Computed values

Ag2CdGeSe3Te [Cm] (+0.8% biaxial strain in the (010) plane) was studied in HSEsol, where its cell volume per atom equals 27.1 Å^3/atom.
tetragonal Al2CS [No. 115] was studied in PBEsol, where its cell volume per atom equals 15.2 Å^3/atom.